compound; symmetry; system; theory; remark; result
PtTe2; C2/m, no. 12; Nb_Pt center, 1 in 12; HSE06+D3(BJ); doubtful: it includes the strain energy of another functional's geometry; energy of substitution 0.70 eV
Ti3Ag2; I4/mmm; neutral Ti-on-Ag antisite, 25-atom cell, Ag-rich; HSE06; doubtful: it includes the strain energy of another functional's geometry; E_f 0.90 eV